Calculated properties

formula & case & functional & remark & ΔEB(Ga 1s, initial state) with respect to the pristine-film Ga average [eV] & ΔEB(Ga 1s, initial state) with respect to the same site in the defect-free cell [eV] \\
\hline
amorphous InGaZnO4 & Ga atom (bonded to 4 O; 3.30 Å from the defect) at an O vacancy (charge +2; the missing O was bonded to 2 In and 2 Zn; nearest metals Zn at 2.0 Å, In at 2.2 Å, In at 2.5 Å, Zn at 2.6 Å and Ga at 3.1 Å) & r²SCAN & not checked against measurements; a learned potential made the glass; includes a lasting rearrangement of the glass; without the cell's charged background, about 0.2 eV higher per unit of positive charge; with the core hole its sign may differ & 0.04 & 0.14 \\